Simulation summary

BEEF-vdW on rev-vdW-DF2 geometries gives an ordered monolayer of the alkyne C8H6 (R-C≡CH → RCC* + ½ H2, R = phenyl) on bare (111)-oriented copper surface (surface density 4.55 molecules per nm², 2 in each cell) (remark: not checked against measurements) a reaction energy per molecule relative to the uncoated surface and gas-phase molecules (negative = favorable) of -0.57 eV and a work function Φ of the uncoated substrate of 4.99 eV.